Calculated properties

ordered TiSnTe1.5S0.5Se2 [P1], +3.6% shear, axes [010] and [001]
functional: r²SCAN
remark: without LO-TO splitting
top optical phonon: 404 cm⁻¹

AlMo [Cmmm]
functional: rSCAN
remark: doubtful: it includes the strain energy of another functional's geometry
energy of formation: -0.16 eV per atom

CuMo2Ti3 [P4/mmm]
functional: HSE06
density of states within about 0.2 eV of the Fermi level: 0.731 states/eV per atom

SnMgSb2 [I-42d]
functional: PBEsol
volume: 34.4 Å³ per atom